Simulation summary

The etch step (*O)2SiF2 + HF(g) → (*O)SiF3 + *OH (HF breaking the Si-O back bond; once the site has reacted with 1 HF) on NH2-terminated α-cristobalite SiO2(101) at 4.9 NH2 nm⁻² (1.63 nm² surface cell) was studied in r²SCAN+rVV10 (remark: the surface is metastable, as it has a lower form; charges from the smooth valence density), where its total Bader charge of the atoms that came from the gas (with the products adsorbed) equals -0.10 e.